DFT (PBE) gives Ca2ErFe2Ga7 (R-3m, #166) a volume of 18.4 Å³/atom.
DFT (PBEsol) predicts that TaNbO5 (Pm, #6) (+2% [001] uniaxial strain, lateral dimensions fixed) has an energy relative to the unstrained cell of 5.392 meV/atom and a uniaxial stress, positive in tension of 6.567 GPa.